First-principles data

When RbMgBi (P4/nmm, No. 129) is calculated with SCAN, the atomic volume is 36 Å³/atom.